Simulation summary

| Formula | Space group | Method | Shear modulus [GPa] | Young's modulus E [GPa] |
|---|---|---|---|---|
| CoFe4Nd | P-6m2 | r2SCAN | 62 | 159 |